monoclinic hafnium dioxide (P2_1/c), (F_O + H_i) complex, charge -2, on the O site with 4 Hf at 2.14 to 2.25 Å, atom: F with 3 Hf at 2.09 to 2.33 Å and 6 O at 2.39 to 2.69 Å, part of the defect; r²SCAN ΔSCF (remark: such values missed their lab check, which had only other elements); core-level F 1s binding-energy shift (relative to F on O's site at charge +1): -2.08 eV; initial-state part of the F 1s shift (relative to F on O's site at charge +1): -1.72 eV; final-state (screening) part of the F 1s shift (relative to F on O's site at charge +1): -0.36 eV
(0001)-oriented α-Al2O3 with its surface hydroxylated to 15.3 bridging OH per nm², F atom (in F4P; bonded to P; F-P 1.59 Å; one of 2 alike) of reacted PF5 (split into F4HOP (with OH from the slab, with no bond to the surface) and F (on Al)), coverage 0.73 per nm²; PBEsol ΔSCF on r²SCAN+rVV10 geometries (remark: not checked against measurements; other products may be lower); core-level F 1s binding-energy shift (relative to F bonded to P in gaseous PF5, the mean over its unlike such atoms): -3.31 eV
am-SiO2 with a surface concentration of 4.1 Si-CH3 moieties per nm², F atom (bonded to Si of the surface) of reacted NF3 (split into CH3F2N (with CH3 from the slab, with no bond to the surface) and F (on Si)), coverage 0.69 per nm²; r²SCAN ΔSCF on r²SCAN+rVV10 geometries (remark: not checked against measurements; one small patch, and a learned potential made the glass; other products may be lower); core-level F 1s binding-energy shift (relative to F bonded to N in gaseous NF3): -2.86 eV; initial-state part of the F 1s shift (relative to F bonded to N in gaseous NF3): -2.32 eV; final-state (screening) part of the F 1s shift (relative to F bonded to N in gaseous NF3): -0.54 eV